Calculated properties

Task: estimate the WC result for α-tantalum hemicarbide (-1.2% biaxial strain in the (0001) plane) (remark: doubtful).
Answer: mean magnitude of the group velocity on the Fermi surface 4.116 10⁵ m/s

Q: What does MS2 give for HfAu2Al in Fm-3m (remark: doubtful)?
A: The mean magnitude of the group velocity on the Fermi surface is 8.142 10⁵ m/s.

Q: What does AM05 give for silver?
A: The mean magnitude of the group velocity on the Fermi surface is 14.14 10⁵ m/s, the orientationally averaged unscreened plasma frequency is 9.216 eV and the orientationally averaged ρλ figure of merit is 8.346 10⁻¹⁶ Ω m².
In experiments on Ag (Fm-3m), the plasma energy is 9.1 eV (Drude model parameter).

Q: What does PBEsol give for scandium monogermanide in Cmcm (remark: doubtful)?
A: The mean magnitude of the group velocity on the Fermi surface is 4.496 10⁵ m/s.

Q: What does PBEsol give for ε-zirconium dihydride (remark: doubtful)?
A: The mean magnitude of the group velocity on the Fermi surface is 4.396 10⁵ m/s.

Task: estimate the optB88-vdW result for B2 WMo (remark: doubtful).
Answer: mean magnitude of the group velocity on the Fermi surface 5.912 10⁵ m/s

Task: estimate the r²SCAN result for Au2PdIn in P3m1 (remark: doubtful).
Answer: mean magnitude of the group velocity on the Fermi surface 7.918 10⁵ m/s

Task: estimate the LDA result for AuCu3-type YIn3 in Pm-3m (-1.5% biaxial strain in the (001) plane) (remark: doubtful).
Answer: mean magnitude of the group velocity on the Fermi surface 7.065 10⁵ m/s

Q: What does PBEsol give for B2 PdCu in Pm-3m (+3% biaxial strain in the (110) plane)?
A: The mean magnitude of the group velocity on the Fermi surface is 3.837 10⁵ m/s, the orientationally averaged unscreened plasma frequency is 5.857 eV, the orientationally averaged ρλ figure of merit is 9.102 10⁻¹⁶ Ω m², the energy difference ΔE with respect to the unstrained lattice is 19.79 meV atom⁻¹ and the average of the two in-plane principal stresses (tension taken as positive) is 7.578 GPa.

Task: estimate the TPSS result for ZnSe in Fm-3m.
Answer: mean magnitude of the group velocity on the Fermi surface 4.781 10⁵ m/s

Q: What does PBEsol give for NiAl in R-3m (on the lattice of AgAl) (remark: doubtful)?
A: The mean magnitude of the group velocity on the Fermi surface is 3.419 10⁵ m/s.

Task: estimate the r²SCAN result for Au2CuAl in I-4m2 (remark: doubtful).
Answer: mean magnitude of the group velocity on the Fermi surface 10.08 10⁵ m/s